According to r2SCAN+rVV10 on r2SCAN geometries, decohesion at a (100) layer of sulfur atoms substituting for copper in copper (Fm$\bar{3}$m, No. 225) (3.92 S per nm² or 1 per 4 primitive cells of the plane, neutral cell, cut between atomic planes 1.79 Å apart) (remark: the same calculation in r2SCAN missed its lab check) has a change in relaxed work of separation per S atom (bulk-to-surface segregation energy, negative if embrittling) of -1.49 eV and a relative shift of the relaxed separation work from the pure-crystal value of -22.9 %.